r2SCAN predicts that hydrogen interstitial (H_i) in amorphous In-Ga oxide with In:Ga = 2:1 (q = +1, H attached to an O that binds In at 2.23 Å and 2.26 Å, with the second-nearest O 2.19 Å from H) (remark: a learned potential made the glass; this method's wavenumbers just missed their lab check) has a harmonic O-H stretch wavenumber of 3657 cm-1, a O-H bond length of 0.971 Å and a Bader charge of H of 0.57 e.
PBEsol on r2SCAN geometries predicts that one impact of a neutral 25 eV Ar atom on bare W(110) (incident along the normal, aimed at a point 0.1 Å from the highest W atom, on a line that passes 0.10 Å from W at the top and 1.48 Å from W 2.1 Å below the top, slab at 0 K, at the moment of the greatest force on the projectile) (remark: not checked against measurements; one trajectory, not a mean) has a potential energy (relative to the slab at rest and the projectile far away) of 20.51 eV.
CCSD(T)//ωB97X-D3(BJ) gives the gas-phase dissociative electron attachment e⁻ + isoprene → CH3C(CH2)CHCH⁻ + H (parent molecule: 2-methyl-1,3-butadiene) (remark: not checked against measurements) a thermochemical threshold energy at 0 K of 3.65 eV.
r2SCAN-D4/SMD//B3LYP-D4 gives the aqueous reaction HCl + In(OH)2(OGa(OH)2(H2O))(H2O) → Ga(OH)3(H2O) + InCl(OH)2(H2O) (undissociated molecules at 1 mol/L in pure water, no explicit solvent) (remark: checked against only a few measurements) a Gibbs energy of reaction at 25 °C of -50.2 kJ/mol.
CCSD(T)//ωB97X-D3(BJ) predicts that the gas-phase dissociative ionization e⁻ + Si(NMe2)(OMe)2 → Si(NMe2)(OMe) + OCH3⁺ (rearranged) + 2 e⁻ (remark: not checked against measurements) has a thermochemical threshold energy at 0 K of 9.92 eV.
scalar-relativistic Hartree-Fock gives an isolated neutral O–La atom pair (lowest electronic state found, relative to the separated-atom limit) (remark: not checked against measurements) an interaction energy (1.2 Å apart) of 17.43 eV, an interaction energy (1.3 Å apart) of 7.439 eV, an interaction energy (1.4 Å apart) of 1.627 eV and an interaction energy (1.5 Å apart) of -1.707 eV.
PBEsol on HSE06 geometries predicts that Fe at an interstitial site (Fe_i) in β-Si3N4 (charge -2, spin 1, about Cs symmetry, nucleus: Fe with 4 Si at 2.29 to 2.42 Å and 3 N at 2.37 to 2.45 Å, part of the defect and with the most spin) (remark: transition-metal guests' couplings missed their lab check; the orbital term is left out, and may be large) has an isotropic ⁵⁷Fe hyperfine coupling a of 39.7 MHz and an axial ⁵⁷Fe hyperfine coupling b (A∥ = a + 2b) of 0.86 MHz.
RPBE ΔSCF on r2SCAN+rVV10 geometries gives a C atom (bonded to H, 2 C and Pt; one of 3 alike) of intact adsorbed Pt(MeCp)Me3 on (111) surface of iridium with 25% of its fcc hollows occupied by oxygen in a 2×2 superstructure (at a coverage of 0.98/nm²) (remark: its lab check passed, but had no case like this) a core-level C 1s binding energy (from the Fermi level, calibrated to one measured line) of 284.49 eV.